Computed values

Q: What does SevenNet-l3i5 (machine-learned potential) give for HfZr2N (space group Cmmm)?
A: The softest optical mode frequency at q = 0 (negative if unstable) is 81.06 cm-1.

Q: What does MACE-MPA-0 (machine-learned potential) give for tetragonal Ti4CoAu (space group P4/mmm)?
A: The softest optical mode frequency at q = 0 (negative if unstable) is 78.51 cm-1.

Q: What does PET-OMAD-S (machine-learned potential) give for cubic Ir7Sn (space group Fm-3m)?
A: The softest optical mode frequency at q = 0 (negative if unstable) is 94.07 cm-1.

Q: What does PBEsol give for hexagonal CsLuTe2 (space group P6_3/mmc)?
A: The softest optical mode frequency at q = 0 (negative if unstable) is 26.10 cm-1, the average electronic part of the relative permittivity is 7.045 and the isotropically averaged refractive index n(λ → ∞) is 2.654.